Computed values

r2SCAN predicts that Fe(CN)2 (space group C2/m, #12) has a formation energy of 0.6 eV/atom.

r2SCAN predicts that Ac3Bi2Sb (space group P-3m1, #164) has a formation energy of -1.4 eV/atom.

r2SCAN predicts that half-Heusler HoPdSb has a formation energy of -1.2 eV/atom.

PBE gives Lu2PtSn (space group Fm-3m) a formation energy of -0.8 eV/atom.